{"compound": "FePS3", "space_group": "No. 12", "method": "DFT-HSE06", "magnetic moment [μB/atom]": 0.80}